Calculated properties

Formula	Space group	System	Method	Remark	Result
Ir(100) surface carrying 3.4 adsorbed bromine atoms per nm², with no termination before adsorption	-	1.18 nm² supercell	r²SCAN+rVV10	from a provisional projection	back-bond strength as mean ICOHP before modification, Ir–Ir bonds that stay intact at surface Ir bonding to 1 added Br -1.62 eV; mean ICOHP per intact Ir–Ir back bond in the modified surface, surface Ir carrying 1 added Br -1.52 eV
4H-silicon carbide	-	Ti<sub>Si</sub>–Si<sub>C</sub> complex, 4H polytype, charge +3, Cs symmetry, local vibrational mode: the 6th highest of 6, mostly of atoms other than the defect's Si, in a phonon gap	r2SCAN	the ground state's spin is unsure	fraction of the mode's kinetic energy on one Si atom 2.45 Å from the defect Si atom 0.02
hydroxylated α-Al<sub>2</sub>O<sub>3</sub>(0001), with 15.3 bridging OH per nm²	-	reaction O-H* + Ti(C5Me5)(OMe)3 → O-Ti(C5Me5)(OMe)2* + MeOH (first ligand exchange), cell area 1.37 nm²	r²SCAN+rVV10	this method missed its lab check on barriers; other bonds change too	reverse activation energy relative to the adsorbed products 1.00 eV
N replacing O, plus added H, near the interface of an amorphous Al<sub>2</sub>O<sub>3</sub> layer on amorphous InGa<sub>3</sub>Zn<sub>2</sub>O<sub>8</sub>	-	z = 2.5 Å into amorphous InGa<sub>3</sub>Zn<sub>2</sub>O<sub>8</sub>, with z = 0 at interface 1	HSE06	one site in one model; the passivant doesn't stay bonded at the defect	total spin moment in charge state +1 1 Bohr magnetons; Hirshfeld spin moment of the N atom carrying the most spin, charge state +1 0.79 Bohr magnetons
bare hexagonal La2O3(0001)	-	surface O atom (bonded to 4 La; 0.8 Å below the adsorbate-free surface's top heavy atom) beside reacted HF (split into F (on La) and H (on O)), coverage 0.83 per nm²	r²SCAN ΔSCF on r²SCAN+rVV10 geometries	its lab check passed, but had no case like this; other products may be lower; a little less sure, as it converged slowly	E<sub>B</sub>(O 1s) (adsorbate-free surface E<sub>vac</sub> = 0, calibrated to one experimental line) 533.11 eV
La/Ta co-doped tetragonal HfO<sub>2</sub> (P42/nmc) with 6.25% La and 6.25% Ta on the cation sites	-	0% biaxial strain relative to the polar phase's (001) plane, lowest-energy orientation for this phase, one Hf<sub>28</sub>La<sub>2</sub>Ta<sub>2</sub>O<sub>64</sub> SQS cell	PBEsol	the same calculation in r2SCAN+rVV10 missed its lab check; the tetragonal cell is distorted, and is tetragonal only on average	energy difference from the polar Pca2_1 film, E − E<sub>film</sub>(Pca2_1) 37.8 meV per formula unit
β-Ga2O3	C2/m	Fe on Ga's site next to Mg on Ga's site, charge 0, spin 2, on the Ga site with 6 O at a mean 2.00 Å and the Ga site with 6 O at a mean 2.00 Å, about C1 symmetry, nucleus: Ga with 6 O at 1.92 to 2.11 Å, 3.06 Å from the atom with the most spin	PBEsol on HSE06 geometries	the isotropic part lacks core polarization	⁶⁹Ga isotropic hyperfine coupling 8.54 MHz; ⁶⁹Ga anisotropic hyperfine parameter b (A∥ = a + 2b) 0.92 MHz
BN	F-43m	Se on N's site, with the pure elements as reservoirs	HSE06	not checked against measurements	midgap formation energy 9.01 eV; thermodynamically stable charge state at E<sub>F</sub> = E<sub>VBM</sub> + E<sub>g</sub>/2 1 e; formation energy in the +1 charge state with the Fermi level at the valence band maximum 6.11 eV
amorphous InGaZnO4 with 6.9 OH per nm²	-	band of the Zn-O stretch of O bonded to Ga and Zn (mixed with the Ga-O stretch of O bonded to Ga and Zn; one mode per cell) at the reacting site after the step O-H* + O-ZnEt* → (O)2Zn* + C2H6 (earlier: ZnEt2 binds at O-H and loses Et as C2H6), 1.2 nm² cell	r²SCAN+rVV10	such values missed their lab check in r2SCAN+rVV10; one small patch, and a learned potential made the glass; the product may have lower forms	harmonic vibrational wavenumber ν̃ 654 1/cm; harmonic wavenumber ν̃ of the deuterated analogue (D instead of H) 654 1/cm
amorphous In-Ga-O with In:Ga = 1:2	-	O atom (bonded to 1 In and 2 Ga; 3.69 Å from the defect) at interstitial H (charge +1; as a hydroxyl; nearest metals Ga at 2.3 Å, Ga at 2.4 Å, In at 2.8 Å, Ga at 3.0 Å and Ga at 3.0 Å)	r2SCAN	such values missed their lab check; a learned potential made the glass	¹⁷O QCC (C_Q) 5.33 MHz; quadrupolar asymmetry parameter η<sub>Q</sub> 0.23
amorphous In-Ga-O with In:Ga = 1:5	-	O atom (neighbours Ga at 1.87 Å (which has 4 O), Ga at 1.90 Å (4 O), Ga at 2.03 Å (4 O); 2.38 Å from the defect) at an O vacancy (charge 0; the missing O was bonded to 1 In and 2 Ga; nearest metals Ga at 1.4 Å, In at 1.7 Å, Ga at 2.6 Å, Ga at 3.5 Å and Ga at 3.5 Å), convolved with a 1 eV broadening function, energies calibrated on the observed peak of ZnO	r²SCAN with half a core hole	not checked against measurements; a learned potential made the glass; includes a lasting rearrangement of the glass	O K-edge XAS peak cross-section (1st of 3 peaks) 1.01 Mb; O K-edge XAS peak cross-section (peak 2 of 3) 1.11 Mb; σ<sub>peak</sub> (O K-edge XAS, peak 3 of 3) 0.47 Mb
rutile TiO2	P42/mnm	Co on Ti's site, net spin 4 μB at charge -1 and 3 μB at charge -2	r²SCAN + one-dimensional multiphonon theory with HSE06 coupling	the spin is unsure; a lower electronic state was found; depends on the cell's size; the host also self-traps holes; from an extrapolated curve; other routes probably dominate; depends on where the coupling is taken; such values missed their lab check badly, and real capture can be far faster	hole-capture cross section of the -2 charge state at 300 K, direct multiphonon process 4.7e-19 cm²